Simulation summary

aqueous reaction Si(NHSiH$_{3}$)(OSiH$_{3}$)(OH)-NHSiH$_{3}$ + H$_{3}$O⁺ (acid hydrolysis of the Si-N bond, silicon oxynitride cluster model), 3 further explicit waters, etchant at 1 mol/L, a second alternative to the lowest path found, associative path by LC-ωPBE-D3(BJ)/SMD//B3LYP-D4 (remark: this method missed its lab check; ωB97M-V's Si-N barriers are far below those from measured etch rates) → overall free-energy barrier ΔG‡ (25 °C, largest climb from the reactants or any earlier minimum) 55.2 kJ/mol
Si0.5Ge0.5(100)-(2×1), with one H on each dimer atom, reaction Si-H* + MoO2Cl2 → Si-MoO2Cl* + HCl (ligand exchange on a hydrogen-ended surface), 1.22 nm² cell by HSE06-D3(BJ)//r2SCAN+rVV10 with a ωB97M-V cluster correction (remark: not checked against measurements; one random arrangement of the alloy) → activation barrier relative to the adsorbed state 1.46 eV, transition state energy with respect to the isolated reactants 0.84 eV, reverse barrier height with respect to the products in their adsorbed state 0.77 eV, max(E$_{j}$ − E$_{i}$) over all states i and later states j of the reaction path, including the desorbed state 1.46 eV
the reaction TaBr4* → TaBr3* + Br* on N-terminated ε-TaN(10-11) by rev-vdW-DF2 (remark: this method puts whole depositions too far uphill) → reaction energy with each species adsorbed separately -0.76 eV
Ta(NMe2)5 adsorbed on 4H-SiC(0001), with one OH on each top Si atom, coverage 1.02 per nm², intact by r2SCAN+rVV10 (remark: an idealized termination) → deformation energy of the substrate 0.01 eV, adsorbate contribution to the deformation energy 0.06 eV, interaction energy of the strained adsorbate and surface in the distortion/interaction analysis -0.80 eV, nonlocal correlation contribution to the adsorption energy (dispersion) -0.69 eV
otherwise H-covered Ge(001)-2×1, reaction Ga(CH3)3(g) → Ga(CH3)2* + CH3* (dissociative adsorption) at the two atoms of one dimer (bare Ge and bare Ge), 2.56 nm² cell by r2SCAN+rVV10 (remark: this method missed its lab check on barriers; no saddle was found; the barrier from the intact adsorbed state is unknown) → activation energy relative to the initial point of the path 0.00 eV
h-BN-like AlN constrained to flat layers with 50% cation-site Sc forming continuous columns along [0001], stress-free, Al24Sc24N48 cell by HSE06 on r2SCAN+rVV10 geometries (remark: not checked against measurements) → ΔE vs. wurtzite (B4) 37.3 meV per formula unit
amorphous Al$_{2}$O$_{3}$ bearing 7.2 fluorine atoms per square nanometer, surface Al atom (bonded to F and 3 O, and to O of the adsorbate; 1.5 Å below the adsorbate-free surface's top heavy atom) beside intact adsorbed acetylacetone (enol), coverage 0.90 per nm² by r2SCAN ΔSCF on r2SCAN+rVV10 geometries (remark: its lab check passed, but had no case like this; one small patch, and a learned potential made the glass; the surface is metastable, as it has a lower form) → aluminum 2p3/2 core-electron binding energy shift (ΔCEBE) from the same level in the substrate 0.52 eV, Al 2p3/2 XPS shift due to initial-state effects, measured from the substrate's own peak 0.38 eV, final-state relaxation term in BE(Al 2p3/2) − BE(substrate Al 2p3/2) 0.14 eV
electron-impact dissociative attachment of HfCl$_{4}$(PH$_{3}$) gas forming HfCl$_{3}$(PH$_{3}$) and Cl⁻ by B2GP-PLYP-D3(BJ)//ωB97X-D3(BJ) (remark: not checked against measurements) → thermochemical onset at 0 K 1.64 eV